Task: estimate the r2SCAN result for Al2Ca3Zn9 (Immm).
Answer: hyperbolic bandwidth 0.00 eV and interband ε_2 averaged over 800–2500 nm 49